amorphous InGaZnO₄ (a-InGaZnO₄), O atom (bonded to 1 In, 1 Ga and 2 Zn; 3.75 Å from the defect) at interstitial H (charge -1; as a hydroxyl; nearest metals Zn at 2.4 Å, Ga at 2.4 Å, Zn at 2.5 Å, In at 2.7 Å and In at 2.8 Å) by HSE06 on r2SCAN geometries (remark: such values missed their lab check; a learned potential made the glass; metals trap two of the electrons, and in HSE06 such forms are almost never as stable as charge +1) -> quadrupole coupling C_Q of ¹⁷O -3.14 MHz